{"formula": "ordered MnS0.5Te0.5", "sg": "Pmc21", "xc": "MACE-MPA-0 (machine-learned potential)", "remark": "without LO-TO splitting", "highest-frequency Γ mode without LO–TO splitting [1/cm]": 261}
{"formula": "Cu8 Ru1", "sg": "I4/mmm", "xc": "MACE-MPA-0 (machine-learned potential)", "remark": "without LO-TO splitting", "highest-frequency Γ mode without LO–TO splitting [1/cm]": 211}
{"formula": "Ta3TiC2Pb2", "sg": "P3m1", "xc": "DFT-PBEsol", "remark": "without LO-TO splitting", "highest-frequency Γ mode without LO–TO splitting [1/cm]": 670}
{"formula": "Li3NpO4", "sg": "Fmmm", "xc": "SevenNet-l3i5 (machine-learned potential)", "remark": "without LO-TO splitting", "highest-frequency Γ mode without LO–TO splitting [1/cm]": 621}